Simulation summary

r²SCAN ΔSCF on r²SCAN+rVV10 geometries predicts that an F atom (bonded to C; one of 2 alike) of intact adsorbed CHF3 on fluorinated monoclinic HfO2(-111), with 18.3 F per nm² (coverage 0.76 per nm²) (remark: not checked against measurements; the surface is metastable, as it has a lower form) has a core-level F 1s binding-energy shift (relative to F bonded to C in gaseous CHF3) of -0.15 eV, an initial-state part of the F 1s shift (relative to F bonded to C in gaseous CHF3) of 1.02 eV and a final-state (screening) part of the F 1s shift (relative to F bonded to C in gaseous CHF3) of -1.17 eV.
rev-vdW-DF2 gives the band of the O-H stretch of hydrogen-bonded OH bonded to Si (one mode per cell) at the reacting site before the step O-HfCl3* + N2H4 → O-HfCl2(NHNH2)* + HCl (earlier: HfCl4 binds at O-H and loses Cl as HCl) on α-cristobalite SiO2(101) slab bearing 4.9 single silanols (≡Si-OH) per square nanometer of surface (1.6 nm² cell) a mean length of the stretching bonds of 0.981 Å.